At the r²SCAN with half a core hole level, an O atom (of a hydroxyl; neighbours Ga at 2.03 Å (which has 5 O), Ga at 2.10 Å (5 O), In at 2.31 Å (6 O); H at 0.971 Å; 0.97 Å from the defect) at interstitial H (charge +1; as a hydroxyl; nearest metals Ga at 2.5 Å, In at 2.6 Å, Ga at 2.6 Å, Ga at 2.7 Å and In at 2.8 Å) in amorphous InGaO_x (In/Ga = 1/1) (broadening = 1 eV, energy calibrated to expt. ZnO peak) (remark: such values missed their lab check; a learned potential made the glass; includes a lasting rearrangement of the glass) shows an O K-edge XANES onset energy at σ = 0.25 Mb of 533.70 eV, an O K-edge absorption centroid position in the 528–548 eV window of 540.41 eV, an E_peak (O K-edge XAS, peak 1 of 2) of 537.0 eV and an O K-edge absorption peak energy (2nd of 2 peaks) of 542.8 eV.
At the r²SCAN on HSE06 geometries level, Mg on Ga's site next to Zn on Ga's site in zinc-blende GaP (F-43m) (charge -1, spin 1/2, about Cs symmetry, nucleus: P with 3 Ga at 2.33 to 2.35 Å and 1 Mg at 2.48 Å, 4.05 Å from the atom with the most spin) (remark: probably depends on the cell's size; the isotropic part lacks core polarization) shows an A_iso(³¹P) of 32.1 MHz and a ³¹P dipolar HFC A_dip (A∥ = A_iso + 2A_dip) of 19.1 MHz.
According to DD-PBE0 on HSE06 geometries, silicon-site osmium (Os(Si)) in 4H-SiC (4H polytype, charge -1, spin 1/2, on the hexagonal site of Si, about Cs symmetry, nucleus: C with 4 Si at 1.88 to 1.90 Å, 4.77 Å from the atom with the most spin) has an A_iso(¹³C) of 14.9 MHz, a ¹³C anisotropic hyperfine parameter b (A∥ = a + 2b) of 0.67 MHz and a Voronoi atomic spin population ρ of 0.008 electrons.
According to rev-vdW-DF2, an ordered monolayer of the thiol C11H24OS (R-SH → RS* + H*, R = 11-hydroxyundecyl, H* on a surface anion) on bare ZnO(10-10) in the wurtzite structure (4.47 × 10¹⁴ molecules/cm², 3 per cell) has a total number of gauche linkages in the tails of 0 per cell, an average number of bonds between adsorbate and surface, N_b of 1.33 per molecule and an average distance from the adsorbate's S to the surface Zn atoms it is bonded to of 2.33 angstrom.
According to ωB97M-V/C-PCM//B3LYP-D4 with no outer waters and a literature proton hydration energy, the acid dissociation [Te(HPO4)(OH)5]⁻ ⇌ [Te(PO4)(OH)5]²⁻ + H⁺ in aqueous solution (ligand, in any protonation state: phosphate) (remark: the same calculation in ωB97M-V/SMD missed its lab check) has a pKa value at 25 °C of 8.8.
According to r²SCAN+rVV10, one triplet O2 molecule in a-Al2O3 (at one cell's bottleneck, in a ring of 5 Al and 5 O atoms, centred 1.92 Å from the nearest atom of the undisturbed glass, closest contact O to Al 2.14 Å) (remark: a learned potential made the glass; the search can miss sites where the gas takes an electron or reacts; for the intact gas, which may also react with the glass; the gas is partly an ion, which semilocal DFT favours; some of the gas's spin passes to the glass; a lower path may be missing) has a hop distance over the barrier of 1.7 angstrom, a maximum displacement of any glass atom between the initial and final states of the hop of 0.4 angstrom, an activation energy for that single hop out of the shallower well (coarser computational settings) of 0.53 eV and an energy barrier for that single jump from its lower-energy side at coarser settings of 0.68 eV.
At the r²SCAN+rVV10 level, the band of the O-H stretch of weakly hydrogen-bonded OH bonded to Si (3 modes per cell) at the reacting site before the step Mg-O-H* + HfCl4 → Mg-O-HfCl3* + HCl (earlier: MgCp2 binds at O-H and loses Cp as CpH, then H2O replaces the grafted group's Cp with OH, releasing CpH) on low-cristobalite SiO2(101) (single-silanol coverage: 4.9 nm⁻²) (supercell cross-section 1.6 nm²) (remark: such values missed their lab check in r2SCAN+rVV10; other bonds also changed, which the equation doesn't show) shows an intensity-weighted mean harmonic frequency of 3658 cm⁻¹ and a harmonic vibrational frequency upon H-to-D isotopic substitution of 2665 cm⁻¹.
According to HSE06 + transition-state theory with a kT/h prefactor, near-interface trivalent silicon (two Si back bonds, one O back bond), HfSiO4 on Si(001) (0.6 Å into the Si from interface 2, the lower (001) face of Si against HfSiO4, total charge 0, reaction: Si-H + H′2 → Si-H′ + HH′) (remark: one path at one site in one model; this method missed its lab check) has a log10 of the zero-point-energy-corrected forward reaction frequency in Hz (s⁻¹) at 125 °C of -12.0, a log10 of the zero-point-energy-corrected forward reaction frequency in Hz (s⁻¹) at 400 °C of -1.6, a decadic logarithm of the ZPVE-corrected rate constant of the reverse reaction in s⁻¹ at 125 °C of -12.7 and a decadic logarithm of the ZPVE-corrected rate constant of the reverse reaction in s⁻¹ at 400 °C of -2.0.
At the transition-state theory with Eckart tunneling on PW6B95-D3(BJ)//ωB97X-D3(BJ) level, the gas-phase proton-transfer reaction SiH2I2 + HBr → SiHBrI2 + H2 (remark: the same calculation in ωB97M-V missed its lab check on rates) shows a log₁₀[k_∞(100 °C)/(cm³ molec⁻¹ s⁻¹)] of -33.0, a log₁₀[k_∞(200 °C)/(cm³ molec⁻¹ s⁻¹)] of -28.8, a log₁₀[k_∞(300 °C)/(cm³ molec⁻¹ s⁻¹)] of -26.0 and a log₁₀[k_∞(400 °C)/(cm³ molec⁻¹ s⁻¹)] of -23.9.
At the LAK on r²SCAN+rVV10 geometries level, 2H-MoTe2 (P63/mmc) with a substitutional Re_Mo density of 2.6×10²⁰ cm⁻³ (2% of the Mo sublattice) (bulk layered crystal, periodic neutral dopants, undoped r2SCAN+rVV10 lattice, site symmetry mm2, no SOC) (remark: not checked against measurements; another form is close in energy, and other methods may prefer it) shows a cell volume times rms matrix element of the dopant potential between conduction states separated by 0.71 Å⁻¹ and lying 0.00 eV from the band edge of 27 eV Å³.
According to r²SCAN+rVV10, anatase-phase TiO2 in which 4 Zn and 8 Ta replace Ti atoms in a cell of 12 formula units (relaxed to zero stress, lowest-energy configuration sampled) (remark: this method missed its lab check; these methods wrongly put other TiO2 phases below rutile) has a ΔE_tot w.r.t. the rutile-type phase of 137.0 meV per formula unit.
At the r²SCAN ΔSCF level, an O atom (neighbours Ga at 1.88 Å (which has 5 O), In at 2.06 Å (5 O), In at 2.29 Å (6 O), In at 2.39 Å (6 O); 2.56 Å from the defect) at interstitial H (charge -1; as H on metal; nearest metals In at 1.7 Å, Ga at 2.6 Å, In at 2.8 Å, In at 3.0 Å and In at 3.4 Å) in amorphous In-Ga oxide (In:Ga = 2:1) (remark: not checked against measurements; a learned potential made the glass; usually not the lowest form at this charge; includes a lasting rearrangement of the glass; without the cell's charged background, about 0.2 eV higher per unit of positive charge) shows an O 1s chemical shift in binding energy, referenced to the average of all O sites in the defect-free film of -0.04 eV.